First-principles data

formula & symmetry & case & method & remark & result \\
\hline
polar orthorhombic (Pca21) ZrO$_{2}$ with Sc on 6.25% of the cation sites and compensating vacancies on 1.56% of the O sites & - & (111) film, biaxial strain ε = -1%, one quasi-random cation arrangement in a Zr$_{30}$Sc$_{2}$O$_{63}$ cell & r2SCAN+rVV10 & - & mean Born effective charge of Sc 3.95 e; mean Born effective charge of Zr 5.35 e; mean Born effective charge of O -2.67 e \\
gaseous Ir(CH3CH(CH3)O)F5 & - & - & r2SCAN-D4//ωB97X-D3(BJ) & the doublet is spin-contaminated, so the true gap may be twice this; strong spin-orbit coupling is left out & energy of the doublet relative to the quartet 40.4 kJ/mol \\
amorphous 5:1:6 indium-gallium-zinc oxide & - & In atom (neighbours O at 2.13, 2.18, 2.19, 2.21 and 2.34 Å; H at 2.01 Å; nearest metal Zn at 3.12 Å; 2.01 Å from the defect) at an O vacancy holding two H (charge 0; as two H on metals; the missing O was bonded to 3 In; nearest metals In at 2.0 Å, In at 2.4 Å, In at 2.5 Å, In at 2.6 Å and In at 3.1 Å) & r2SCAN ΔSCF & not checked against measurements; a learned potential made the glass; includes a lasting rearrangement of the glass & core-level In 3d binding-energy shift (relative to its element's mean in the defect-free film) -0.17 eV \\
gaseous AlH3(NCMe) & - & name: (acetonitrile)trihydridoaluminium & r2SCAN-D4//ωB97X-D3(BJ) & not checked against measurements & vertical ionization energy 9.28 eV; adiabatic ionization energy 8.26 eV; adiabatic electron affinity 0.69 eV; anion vertical detachment energy 2.01 eV \\
cubic CoSi$_{2}$ & Fm$\bar{3}$m, No. 225 & Al$_{\mathrm{i}}$ & PBEsol on r2SCAN geometries & not checked against measurements & solution energy (against bulk Al) 0.97 eV \\
reaction Mo(s) + MoOCl3(g) → 3/2 MoCl2(s) + 1/2 MoO2(s) & - & - & optB88-vdW//rev-vdW-DF2 & this method missed its lab check, putting depositions too far uphill & electronic reaction energy -2.76 eV; reaction free energy with each gas at 1 bar (200 °C) -1.45 eV; reaction free energy with each gas at 1 bar (300 °C) -1.20 eV; reaction free energy with each gas at 1 bar (400 °C) -0.94 eV \\
gas-phase dissociation n-C3F7I⁺ → CF3CFCF2I + F⁺ & - & parent molecule: heptafluoro-1-iodopropane & ωB97M-V//ωB97X-D3(BJ) & not checked against measurements & dissociation energy at 0 K 12.31 eV \\
aqueous conversion of [Ce(HO2)(H2O)6]²⁺ (distorted square antiprismatic, doublet, ligand bound by 1 O and 1 OH, protonated at coordinated O) to [Ce(HO2)(H2O)5]²⁺ (capped trigonal prismatic, doublet, ligand bound by 1 O and 1 OH, protonated at coordinated O) & - & balanced by liquid water; ligand, in any protonation state: peroxide & LC-ωPBE-D3(BJ)/SMD//B3LYP-D4 with no outer waters & not checked against measurements & standard Gibbs energy change at 25 °C 2.9 kJ/mol \\